Calculated properties

formula & system & functional & remark & Zn 1s XPS binding energy shift (initial-state approximation) referenced to the mean of all Zn sites in the defect-free film [eV] & initial-state Zn 1s core-level binding energy shift relative to the same atom in the defect-free structure [eV] \\
\hline
amorphous In-Ga-Zn-O (In:Ga:Zn = 5:1:6) & Zn atom (neighbours O at 1.90, 1.91 and 1.95 Å; H at 1.69 Å; nearest metal Zn at 2.96 Å; 1.69 Å from the defect) at an O vacancy holding one H (charge +1; as H on metal; the missing O was bonded to 2 In and 2 Zn; nearest metals Zn at 1.9 Å, In at 2.0 Å, In at 2.2 Å, Zn at 2.4 Å and Zn at 3.0 Å) & r2SCAN meta-GGA & not checked against measurements; a learned potential made the glass; without the cell's charged background, about 0.2 eV higher per unit of positive charge; with the core hole its sign may differ & 0.87 & 0.86 \\
amorphous In-Ga-Zn oxide (In:Ga:Zn = 1:1:4) & Zn atom (bonded to 4 O; 3.01 Å from the defect) at an O vacancy holding one H (charge +1; as H on metal; the missing O was bonded to 1 In and 2 Zn; nearest metals Zn at 1.8 Å, In at 2.0 Å, Zn at 3.0 Å, Zn at 3.1 Å and Ga at 3.1 Å) & r2SCAN meta-GGA & not checked against measurements; a learned potential made the glass; without the cell's charged background, about 0.2 eV higher per unit of positive charge; with the core hole its sign may differ & 0.08 & 0.12 \\
amorphous InGaZnO4 & Zn atom (neighbours O at 1.94, 2.04 and 2.10 Å; H at 1.66 Å; nearest metal Ga at 3.00 Å; 1.59 Å from the defect) at an O vacancy holding one H (charge -1; as H on metal; the missing O was bonded to 2 In and 2 Zn; nearest metals Zn at 1.6 Å, Zn at 2.2 Å, In at 2.3 Å, In at 2.6 Å and Zn at 3.1 Å) & r2SCAN meta-GGA & not checked against measurements; a learned potential made the glass; it may ionize in a larger cell; metals trap two of the electrons, and in HSE06 such forms are almost never as stable as charge +1; includes a lasting rearrangement of the glass; without the cell's charged background, about 0.2 eV higher per unit of positive charge; with the core hole its sign may differ & 0.86 & 0.30 \\
amorphous In-Ga-Zn-O (In:Ga:Zn = 2:1:2) & Zn atom (bonded to 4 O; 2.97 Å from the defect) at interstitial H (charge -1; as a hydroxyl; nearest metals In at 2.6 Å, In at 2.6 Å, Zn at 2.7 Å, Zn at 2.8 Å and Zn at 3.0 Å) & r2SCAN meta-GGA & not checked against measurements; a learned potential made the glass; it may ionize in a larger cell; metals trap two of the electrons, and in HSE06 such forms are almost never as stable as charge +1; includes a lasting rearrangement of the glass; without the cell's charged background, about 0.2 eV higher per unit of positive charge; with the core hole its sign may differ & -0.03 & -0.14 \\
amorphous In-Ga-Zn-O (In:Ga:Zn = 1:3:6) & Zn atom (bonded to 4 O; 3.85 Å from the defect) at interstitial H (charge -1; as H on metal; nearest metals Zn at 1.6 Å, Zn at 1.7 Å, Ga at 2.3 Å, Zn at 2.9 Å and Zn at 3.0 Å) & r2SCAN meta-GGA & not checked against measurements; a learned potential made the glass; usually not the lowest form at this charge; without the cell's charged background, about 0.2 eV higher per unit of positive charge; with the core hole its sign may differ & 0.42 & 0.03 \\
amorphous In-Ga-Zn-O (In:Ga:Zn = 4:2:3) & Zn atom (bonded to 4 O; 2.82 Å from the defect) at an O vacancy holding two H (charge +2; as one H on metal and a hydroxyl; the missing O was bonded to 3 In; nearest metals In at 2.1 Å, In at 2.5 Å, Zn at 2.8 Å, In at 2.9 Å and Zn at 3.4 Å) & r2SCAN meta-GGA & not checked against measurements; a learned potential made the glass; without the cell's charged background, about 0.2 eV higher per unit of positive charge; with the core hole its sign may differ & -0.04 & 0.07 \\
Ga-Zn-O in the amorphous phase (Ga:Zn at. ratio 1:5) & Zn atom (neighbours O at 1.96, 2.03, 2.04 and 2.07 Å; nearest metal Zn at 3.05 Å; 2.4 Å from the defect) at interstitial H (charge +1; as a hydroxyl; nearest metals Zn at 2.4 Å, Zn at 2.4 Å, Zn at 2.6 Å, Zn at 2.8 Å and Zn at 2.8 Å) & r2SCAN meta-GGA & not checked against measurements; a learned potential made the glass; includes a lasting rearrangement of the glass; without the cell's charged background, about 0.2 eV higher per unit of positive charge; with the core hole its sign may differ & 0.43 & 0.24 \\
amorphous In-Ga-Zn-O (In:Ga:Zn = 3:1:2) & Zn atom (bonded to 4 O; 3.20 Å from the defect) at an O vacancy holding two H (charge 0; as two H on metals; the missing O was bonded to 2 In and 1 Ga; nearest metals Ga at 1.8 Å, In at 2.1 Å, In at 2.4 Å, Ga at 3.4 Å and Zn at 3.5 Å) & r2SCAN meta-GGA & not checked against measurements; a learned potential made the glass; with the core hole its sign may differ & 0.33 & 0.08 \\
amorphous In-Ga-Zn-O (In:Ga:Zn = 1:3:2) & Zn atom (bonded to 4 O; to 5 O without the defect; 2.62 Å from the defect) at an O vacancy holding one H (charge -1; as H on metal; the missing O was bonded to 2 In, 1 Ga and 1 Zn; nearest metals Ga at 1.8 Å, In at 1.9 Å, Zn at 2.6 Å, In at 3.0 Å and Ga at 3.6 Å) & r2SCAN meta-GGA & not checked against measurements; a learned potential made the glass; it may ionize in a larger cell; metals trap two of the electrons, and in HSE06 such forms are almost never as stable as charge +1; without the cell's charged background, about 0.2 eV higher per unit of positive charge; with the core hole its sign may differ & 0.30 & 0.34 \\
amorphous In-Ga-Zn-O (In:Ga:Zn = 1:1:2) & Zn atom (bonded to 4 O; 3.49 Å from the defect) at an O vacancy holding two H (charge 0; as two H on metals; the missing O was bonded to 1 In and 3 Zn; nearest metals Zn at 1.8 Å, In at 2.1 Å, Zn at 2.1 Å, Zn at 2.6 Å and Zn at 3.5 Å) & r2SCAN meta-GGA & not checked against measurements; a learned potential made the glass; with the core hole its sign may differ & 0.26 & 0.03 \\
amorphous In-Ga-Zn-O (In:Ga:Zn = 5:1:3) & Zn atom (bonded to 4 O; 3.58 Å from the defect) at an O vacancy holding one H (charge -1; as H on metal; the missing O was bonded to 2 In, 1 Ga and 1 Zn; nearest metals Ga at 2.0 Å, In at 2.2 Å, In at 2.2 Å, Zn at 2.3 Å and In at 3.4 Å) & r2SCAN meta-GGA & not checked against measurements; a learned potential made the glass; it may ionize in a larger cell; metals trap two of the electrons, and in HSE06 such forms are almost never as stable as charge +1; without the cell's charged background, about 0.2 eV higher per unit of positive charge; with the core hole its sign may differ & -0.01 & -0.04 \\
amorphous In-Zn oxide (In:Zn = 1:5) & Zn atom (bonded to 4 O; 1.91 Å from the defect) at an O vacancy holding one H (charge +1; as H on metal; the missing O was bonded to 4 Zn; nearest metals Zn at 1.9 Å, Zn at 2.0 Å, Zn at 2.0 Å, Zn at 2.8 Å and Zn at 3.1 Å) & r2SCAN meta-GGA & not checked against measurements; a learned potential made the glass; without the cell's charged background, about 0.2 eV higher per unit of positive charge; with the core hole its sign may differ & 0.60 & 0.27 \\
amorphous In-Zn oxide (In:Zn = 1:1) & Zn atom (bonded to 4 O; 3.47 Å from the defect) at an O vacancy holding one H (charge +1; as H on metal; the missing O was bonded to 3 In and 1 Zn; nearest metals In at 2.0 Å, In at 2.3 Å, In at 2.5 Å, Zn at 2.6 Å and Zn at 2.6 Å) & r2SCAN meta-GGA & not checked against measurements; a learned potential made the glass; without the cell's charged background, about 0.2 eV higher per unit of positive charge; with the core hole its sign may differ & 0.28 & 0.06 \\
amorphous In-Ga-Zn-O (In:Ga:Zn = 1:2:1) & Zn atom (neighbours O at 1.99, 2.01, 2.10 and 2.11 Å; H at 1.82 Å; nearest metal Zn at 2.92 Å; 1.82 Å from the defect) at interstitial H (charge -1; as H on metal; nearest metals Zn at 1.8 Å, In at 1.9 Å, Zn at 2.8 Å, Ga at 3.0 Å and Zn at 3.2 Å) & r2SCAN meta-GGA & not checked against measurements; a learned potential made the glass; usually not the lowest form at this charge; includes a lasting rearrangement of the glass; without the cell's charged background, about 0.2 eV higher per unit of positive charge; with the core hole its sign may differ & -0.31 & 0.12 \\
In-Zn-O in the amorphous phase (In:Zn at. ratio 1:2) & Zn atom (bonded to 4 O; 3.22 Å from the defect) at an O vacancy holding two H (charge 0; as two H on metals; the missing O was bonded to 4 In; nearest metals In at 2.3 Å, In at 2.6 Å, In at 2.6 Å, In at 2.8 Å and Zn at 3.0 Å) & r2SCAN meta-GGA & not checked against measurements; a learned potential made the glass; with the core hole its sign may differ & 0.50 & -0.13 \\
amorphous In-Zn oxide (In:Zn = 1:3) & Zn atom (bonded to 4 O; 3.90 Å from the defect) at interstitial H (charge +1; as a hydroxyl; nearest metals Zn at 2.3 Å, In at 2.7 Å, Zn at 2.7 Å, Zn at 2.8 Å and In at 2.8 Å) & r2SCAN meta-GGA & not checked against measurements; a learned potential made the glass; without the cell's charged background, about 0.2 eV higher per unit of positive charge; with the core hole its sign may differ & 0.08 & -0.08 \\